DFT results

Crystal; Symmetry; Theory; Remark; Theoretical band gap [eV]
Cs24Pr7WO24; Cm; r²SCAN0; 4f levels left out; 1.40